Simulation summary

Formula & Symmetry & Case & Functional & Result \\
\hline
hexagonal KNbS2 & P63/mmc, #194 & (0001) facet, terminated by a half layer of K over S & r2SCAN & empty surface states below conduction bottom 1.01 eV; tensile surface stress averaged over directions 0.9 N/m \\
monoclinic GaNbO4 & C2/m, #12 & - & r2SCAN & energy above hull 0.0 meV/atom; cohesive energy 6.00 eV/atom; density 5.04 g/cm³ \\